First-principles data

Au₃Sb₂, (0001) film, about 8 Å thick, with Ni for the outermost Au
functional: HSE
calculated energy gap: 0.00 eV